{"formula": "the reaction AlH2(N(CH3)3)* → AlH(N(CH3)3)* + H* on Al-terminated NiAl(100)", "xc": "harmonic transition-state theory on RPBE//rev-vdW-DF2", "log10 k_fwd (s⁻¹) at 200 °C": 10.6, "log10 k_fwd (s⁻¹) at 300 °C": 11.1, "log10 k_fwd (s⁻¹) at 400 °C": 11.4, "log10(k_rev/s⁻¹) at 300 °C, per site at unit coverages": 8.4}
{"formula": "reaction Mo((CH3)3CN)2(N(CH3)2)2* + H* → Mo((CH3)3CN)2(N(CH3)2)* + HN(CH3)2* on Si-terminated hexagonal MoSi2(10-11)", "xc": "harmonic transition-state theory on RPBE//rev-vdW-DF2", "remark": "a much lower path may exist; only an estimate, as no saddle converged", "common logarithm of the rate constant of the forward reaction in s⁻¹ per site, at 200 °C and unit coverages": -10.3, "common logarithm of the rate constant of the forward reaction in s⁻¹ per site, at 300 °C and unit coverages": -6.3, "common logarithm of the rate constant of the forward reaction in s⁻¹ per site, at 400 °C and unit coverages": -3.4, "log10(k_rev/s⁻¹) at 300 °C, per site at unit coverages": -22.5}
{"formula": "Ta(CH3OH)(CH3O)4N* → Ta(CH3O)4N* + CH3OH* on the N-terminated ε-TaN(10-11) surface", "xc": "harmonic transition-state theory on r2SCAN+rVV10//rev-vdW-DF2", "remark": "the same calculation in rev-vdW-DF2 missed its lab check on barriers; the barrier may be far too high, as the path may not begin at the reactant's lowest pose", "log10 k_fwd (s⁻¹) at 200 °C": 9.1, "log10 k_fwd (s⁻¹) at 300 °C": 10.1, "log10 k_fwd (s⁻¹) at 400 °C": 10.7, "log10(k_rev/s⁻¹) at 300 °C, per site at unit coverages": -1.1}
{"formula": "the reaction SiH3N(CH3)2* → N(CH3)2* + SiH3* on Si-terminated NbSi2(10-12) precovered with 6.5 Br per nm²", "case": "1.53 nm² cell", "xc": "harmonic transition-state theory on r2SCAN+rVV10//rev-vdW-DF2", "remark": "the same calculation in rev-vdW-DF2 missed its lab check on clean surfaces' barriers; the surface itself rearranges; may be too fast, as any rise to the separated fragments isn't counted", "log10 k_fwd (s⁻¹) at 200 °C": -11.9, "log10 k_fwd (s⁻¹) at 300 °C": -8.2, "log10 k_fwd (s⁻¹) at 400 °C": -5.7, "log10 of the reactive sticking probability at 300 °C, assuming no blocking by the layer": -21.0}
{"formula": "reaction AlH2(EtCp)* → AlH(EtCp)* + H* on Al-terminated Ni2Al3(10-11)", "xc": "harmonic transition-state theory on rev-vdW-DF2", "remark": "this method missed its lab check on barriers; an adsorbate's ring lies on the surface, and has nearly left its metal", "log10 k_fwd (s⁻¹) at 200 °C": 10.7, "log10 k_fwd (s⁻¹) at 300 °C": 11.6, "log10 k_fwd (s⁻¹) at 400 °C": 12.2}
{"formula": "RuCl4* → RuCl3* + Cl* on RuAl(100), Al-terminated, 4.7 C2H5 nm⁻² precoverage", "case": "slab area 1.07 × 10⁻¹⁴ cm² per cell", "xc": "harmonic transition-state theory on rev-vdW-DF2", "remark": "this method missed its lab check on clean surfaces' barriers; the layer rearranges into a higher form than its reference, and a lower one may exist; the barrier may be too high, as the path starts above the reactants' lowest state; may be too fast, as any rise to the separated fragments isn't counted", "log10 k_fwd (s⁻¹) at 200 °C": 7.7, "log10 k_fwd (s⁻¹) at 300 °C": 8.8, "log10 k_fwd (s⁻¹) at 400 °C": 9.5}
{"formula": "loss of one Cl atom from adsorbed RhCl(CO)2 to the Rh(211) surface, leaving Rh(CO)2* and Cl*, at a CO precoverage of 7.5 per nm²", "case": "slab area 1.07 × 10⁻¹⁴ cm² per cell", "xc": "harmonic transition-state theory on rev-vdW-DF2", "remark": "this method missed its lab check on clean surfaces' barriers; may be too fast, as any rise to the separated fragments isn't counted", "log10 k_fwd (s⁻¹) at 200 °C": 6.2, "log10 k_fwd (s⁻¹) at 300 °C": 7.4, "log10 k_fwd (s⁻¹) at 400 °C": 8.2}
{"formula": "CH2CCH(CH2)O(a) → CH2CH(O)CCH(a) + H(a) on the Ir(100) facet", "xc": "harmonic transition-state theory on r2SCAN+rVV10//rev-vdW-DF2", "remark": "the same calculation in rev-vdW-DF2 missed its lab check on barriers", "log10 k_fwd (s⁻¹) at 200 °C": 12.1, "log10 k_fwd (s⁻¹) at 300 °C": 12.3, "log10 k_fwd (s⁻¹) at 400 °C": 12.5, "log10(k_rev/s⁻¹) at 300 °C, per site at unit coverages": 6.8}